- α-stannous sulfide (Pnma), Zr_Sn center, 1 out of 16: DFT-HSE06 computed largest gap near EF 0.806 eV, computed gap between the highest occupied and lowest unoccupied levels 0.000 eV [experiment: undoped SnS (orthorhombic, Pnma): band gap = 1.11 eV (single crystal, 77 K, indirect, optical absorption)]